Simulation summary

Compound & Symmetry & Functional & Remark & Net magnetic moment [μB/atom] \\
\hline
tetragonal SiTe3 & P41, #76 & r2SCAN & - & 0.00 \\
monoclinic LiReO4 & C2/m, #12 & r2SCAN & - & 0.00 \\
InWO3 & C2/m & r2SCAN & - & 0.00 \\
trigonal Al2N & P3m1, #156 & r2SCAN & - & 0.00 \\
tetragonal La2CoSb3 & P4/nmm, #129 & r²SCAN+rVV10 & the magnetic order is undecided & 0.18 \\
orthorhombic Ba2MoN2 & Pmmn, #59 & r2SCAN & - & 0.00 \\
tetragonal Co4CuC4 & I4/m, #87 & r2SCAN & - & 0.00 \\
cubic Ca4O3 & Pm-3m, #221 & r2SCAN & - & 0.00 \\